First-principles data

Within HSE06, Zn3CdGe2Si2O12 (P1) is found to have a computed band gap of 4.4 eV.

F incorporated on the O sublattice (F_{O}) (site 2 of 3) in theta-Al2O3 (C2/m, no. 12) (8.33% F substitution) was studied in PW91, where its cell spin magnetic moment equals 0.999 μ_B and its maximum spin magnetic moment on a single atom equals 0.301 μ_B.

A neutral As vacancy (V_{As}) in GaAs (I-4m2, no. 119) (biaxially strained by +1% in the (001) plane, cell of 32 atoms) was studied in PBE, where its mean outward relaxation of the nearest neighbours around the defect equals -0.071 angstrom and its largest displacement of a host atom equals 0.519 angstrom.

Within LDA, Cu incorporated on the Co sublattice (Cu_{Co}) in orthorhombic CoTe2 (Pnnm, no. 58) (1-in-8 replacement) is found to have a D(E) averaged from about 0.4 eV below to about 0.4 eV above E_F of 0.699 states/eV per atom, a cell spin magnetic moment of 0.000 μ_B and a maximum spin magnetic moment on a single atom of 0.000 μ_B.

Within PBE, a (100)-oriented surface of Pd2SrAs2 (P4/nmm, no. 129) (6.7-Å-thick slab) is found to have a γ_surf of 0.7 J/m^2.

A (11-20)-oriented surface of ordered Cd0.5Zn0.5Te (R3m, no. 160) (4.4-Å-thick slab) was studied in PBEsol, where its average nearest-neighbor distance equals 2.612 angstrom, its geometric slab thickness excluding atomic radii equals 2.921 angstrom and its shortest nearest-neighbor distance equals 2.558 angstrom.

Within PBEsol, neutral interstitial Li (Li_{i}) in alpha-Ge3N4 (periodic cell with 28 atoms) is found to have a computed widest DOS gap near the Fermi level E_F of 1.782 eV and a computed highest occupied to lowest unoccupied eigenvalue gap of 0.000 eV.

A neutral S vacancy (V_{S}) (site 3 of 4) in MoW2TaS8 (P-6m2, no. 187) (36-atom cell, μ_i = μ_i(pure element)) was studied in PBE+D3(BJ), where its formation energy equals 3.6 eV.